Simulation summary

Compound	Space group	System	Functional	Remark	Result
ZrTi2Sn2S10	C2/m	-	rVV10	-	bulk modulus B 36 GPa
YPd2Ge2(100) surface	I4/mmm	8.4-Å-thick slab	optB88-vdW	-	density of states within about 0.2 eV of the Fermi energy 0.605 states/eV per atom
spinel ZnGa2O4	-	substitutional scandium impurity at the gallium site, 1/8 substitution	rev-vdW-DF2	doubtful: it includes the strain energy of another functional's geometry	ΔE_sub -4.0 eV
famatinite-type In3GaAs4	-	neutral indium on the gallium site, 32-atom supercell, elemental reference states	vdW-DF	doubtful: it includes the strain energy of another functional's geometry	defect formation energy 0.7 eV
Y6AsN2S2(110) surface	C2/m	15.9-Å-thick slab	LDA	-	density of states within about 0.2 eV of the Fermi energy 0.479 states/eV per atom
La4Cu4O4SSe3	P4mm	substitutional gadolinium impurity at the lanthanum site (site 3 of 3), 1/8 substitution	DD-r2SCANH	-	calculated largest E_g near the Fermi energy 2.933 eV; calculated E_gap (HOMO-LUMO) 2.933 eV; total spin magnetic moment of the cell 7 μB; maximum spin magnetic moment on a single atom 6.937 μB
Ba2MgSbO6	Fm-3m	-	r2SCAN+SOC	-	density of states within about 0.4 eV of the Fermi energy 0.657 states/eV per atom
SrMg4	I4/m	(110) surface, 20.3 Å film	HISS	doubtful: it includes the strain energy of another functional's geometry	surface energy γ 0.7 J m⁻²
HfGeN2O(010) surface	Cc	6.2-Å-thick slab	PBEsol	doubtful: the cells may differ in a second way, such as a distortion that only some of them made, so their differences needn't come from the stated change	electron affinity 3.8 eV
TiTa8(100) surface	I4/mmm	14.7-Å-thick slab	HSEsol	-	density of states within about 0.2 eV of the Fermi energy 0.914 states/eV per atom
WPt2Cu	P4/mmm	-	PET-MAD-S 1.6 (machine-learned potential)	-	formation energy per atom -0.3 eV per atom
FrMnBr3	P6_3/mmc	-	PBEsol	not the ground state	lattice constant a 7.621 angstrom; c 6.415 angstrom; density 5.329 g/cm^3; mean nearest-neighbour distance 2.887 angstrom; average distance from Fr to its 12 nearest neighbors 3.874 angstrom
BaCaMnTe3	Cmcm	neutral calcium on the barium site, 36-atom supercell, elemental reference states	PBEsol	not the ground state	defect formation energy 0.9 eV
Zr2AuAg	I4/mmm	(100) surface, 8.5 Å film	HISS	doubtful	density of states within about 0.2 eV of the Fermi energy 0.868 states/eV per atom
Zr6RhSn	Pm-3	-	PBEsol+DMFT	-	maximum PM-phase persistent d-shell moment 0.014 μB; max. instantaneous d moment 1.261 μB
Nb2O3(100) surface	C2/c	8.2-Å-thick slab	HISS+SOC	doubtful	calculated VBM–CBM gap 0.3 eV
ScO	R-3m	-	rev-vdW-DF2	doubtful: it includes the strain energy of another functional's geometry	formation energy per atom -3.1 eV per atom
GaAl3N4	P2_1	substitutional indium impurity at the gallium site, 1/4 substitution	PBEsol	-	ΔE_sub 1.5 eV
TlAlI4	P21/c	Te substituting for I (site 1 of 4), 1 in 16	TASK	doubtful: the moment doesn't fit the electron count, so bands are partly filled on this k-mesh	maximum spin magnetic moment on a single atom 0.463 μB
Ti3Ga(111) surface	Pm-3m	13.7-Å-thick slab	r2SCAN	-	surface energy γ 2.0 J m⁻²
Fe3CuSb4Te4	Pm	-	PET-OMat-S (machine-learned potential)	not the ground state	formation energy per atom 0.2 eV per atom
AuAl(001) surface	P4/nmm	10.5-Å-thick slab	TASK	-	work function φ 3.8 eV
Hf3Nb2Mo3C4	P3m1	substitutional tungsten impurity at the molybdenum site (site 2 of 3), 1/12 substitution	r2SCAN	-	density of states within about 0.4 eV of the Fermi energy 0.656 states/eV per atom
LaAuO	R-3m	-	PBEsol	-	lowest zone-center optical phonon frequency (negative if imaginary) 67.50 1/cm